First-principles data

* marcasite iron ditelluride [Pnnm, no. 58], (010) slab, slab thickness = 12.3 Å: DFT (PBEsol) (remark: doubtful) N(E) within ~0.2 eV of E$_F$ 0.741 states/eV per atom
* TaWS$_4$ [Cm, no. 8], isolated sheet, 2-layer stack: r2SCAN+rVV10 N(E) within ~0.2 eV of E$_F$ 0.352 states/eV per atom
* TiCu, (001) slab, t ≈ 12 Å, outermost Ti atoms replaced with Zr: DFT (PBE) N(E) within ~0.2 eV of E$_F$ 0.734 states/eV per atom, spin polarization near the Fermi level 9.52 %, largest atomic spin magnetic moment 0.276 μ_B
* MgIn$_3$ [I4/mmm, no. 139], (100) slab, slab thickness = 11.5 Å: PBE+D3(BJ) N(E) within ~0.2 eV of E$_F$ 0.389 states/eV per atom
* HfMoSi [Pnma], (001) surface, 8.1 Å film: DFT (PBE) N(E) within ~0.2 eV of E$_F$ 0.638 states/eV per atom
* NbV, (010) slab, around 14 Å thick, {110} surface in the parent cubic setting, substitutional Ti on the outermost V sites: DFT (PBEsol) N(E) within ~0.2 eV of E$_F$ 1.546 states/eV per atom
* InBi [P4/nmm]: DFT (PBE) (remark: doubtful) N(E) within ~0.2 eV of E$_F$ 0.292 states/eV per atom
* TaNb$_2$N$_3$, (10-10) slab, ~7 Å thick ({11-20} of the parent hexagonal lattice), outermost N replaced by P: DFT (PBE) N(E) within ~0.2 eV of E$_F$ 0.676 states/eV per atom
* Cr$_3$GeN [P-42$_1$m, no. 113]: DFT-LDA (remark: doubtful: the average over energy may be far from the value at the Fermi level itself, and can even change the other way) N(E) within ~0.2 eV of E$_F$ 0.942 states/eV per atom
* ZrTiGe$_2$Si$_2$ [C2, no. 5]: DFT (PBE) N(E) within ~0.2 eV of E$_F$ 0.349 states/eV per atom
* Au (gold), (111) slab, t ≈ 12 Å, outermost Au atoms replaced with Ni: DFT (PBEsol) N(E) within ~0.2 eV of E$_F$ 1.478 states/eV per atom, spin polarization near the Fermi level -76.41 %, largest atomic spin magnetic moment 0.664 μ_B
* CoNiGeSi [P2$_1$/m, no. 11], (001) slab, slab thickness = 11.9 Å: DFT (PBE) N(E) within ~0.2 eV of E$_F$ 0.630 states/eV per atom
* alpha-moly disilicide [I4/mmm, no. 139], (001) slab, slab thickness = 7.8 Å: DFT-LDA N(E) within ~0.2 eV of E$_F$ 0.462 states/eV per atom
* TiTaC [Imma, no. 74], (110) slab, slab thickness = 6.5 Å: DFT (PBE) N(E) within ~0.2 eV of E$_F$ 0.627 states/eV per atom
* HfTiVN3 [Imm2], (010) surface, 8.7 Å film: DFT (PBE) N(E) within ~0.2 eV of E$_F$ 0.579 states/eV per atom, spin polarization near the Fermi level 11.13 %
* GaAlNAs [R3m, no. 160]: DFT (PBE) N(E) within ~0.2 eV of E$_F$ 0.157 states/eV per atom, average band velocity magnitude at E$_F$ 4.812 10⁵ m/s
* Laves phase Mg$_2$Cu$_3$Si, (10-10) slab, slab thickness = 4.3 Å: DFT (PBEsol) (remark: doubtful) N(E) within ~0.2 eV of E$_F$ 0.470 states/eV per atom
* WMo3N2 [Imm2]: DFT (PBE) N(E) within ~0.2 eV of E$_F$ 0.555 states/eV per atom
* AuGaTe2 [P3m1]: DFT-LDA N(E) within ~0.2 eV of E$_F$ 0.366 states/eV per atom
* BaAl$_4$ [I4/mmm, no. 139]: DFT (PBEsol) N(E) within ~0.2 eV of E$_F$ 0.269 states/eV per atom
* MgSc$_2$Ga$_2$ [P4/mbm, no. 127]: DFT (PBEsol) (remark: doubtful) N(E) within ~0.2 eV of E$_F$ 0.689 states/eV per atom
* C11b tungsten silicide, (001) slab, slab thickness = 11.7 Å: DFT (PBE) N(E) within ~0.2 eV of E$_F$ 0.500 states/eV per atom
* WC-type niobium(III) nitride [P-6m2, no. 187], (11-20) slab, slab thickness = 10.4 Å: r2SCAN meta-GGA N(E) within ~0.2 eV of E$_F$ 0.432 states/eV per atom
* Hf$_3$Si$_2$ [P4/mbm, no. 127], (100) slab, slab thickness = 3.5 Å: DFT (PBEsol) N(E) within ~0.2 eV of E$_F$ 1.250 states/eV per atom
* full-Heusler LiPd$_2$Ge, (110) slab, slab thickness = 6.4 Å: DFT-LDA N(E) within ~0.2 eV of E$_F$ 0.456 states/eV per atom
* PtZnAl$_4$ [I422, no. 97], (100) slab, slab thickness = 9.2 Å: DFT-LDA (remark: doubtful) N(E) within ~0.2 eV of E$_F$ 0.407 states/eV per atom
* hexagonal diamond elemental tin, (0001) slab, 15.1 Å film with H-terminated surfaces: vdW-DF-C09 N(E) within ~0.2 eV of E$_F$ 0.022 states/eV per atom, surface formation energy with respect to the bulk and H$_2$ molecules 0.415 J m⁻²
* InLiO [P4/mmm], (110) surface, 10.7 Å film: DFT (PBE) N(E) within ~0.2 eV of E$_F$ 0.185 states/eV per atom
* Co$_3$Se$_4$ (tricobalt tetraselenide) [C2/m, no. 12]: DFT-LDA N(E) within ~0.2 eV of E$_F$ 0.884 states/eV per atom, spin polarization near the Fermi level -10.40 %, largest atomic spin magnetic moment 0.230 μ_B
* MoNi [P4/mmm, no. 123], (101) slab, slab thickness = 8.6 Å: DFT (PBE) N(E) within ~0.2 eV of E$_F$ 0.998 states/eV per atom
* AuAsTe2 [P3m1], (11-20) surface, 9.4 Å film: DFT (PBEsol) (remark: doubtful) N(E) within ~0.2 eV of E$_F$ 0.125 states/eV per atom
* MnFe [P4/mmm], (110) surface, 6.9 Å film: DFT (PBE) (remark: doubtful) N(E) within ~0.2 eV of E$_F$ 1.744 states/eV per atom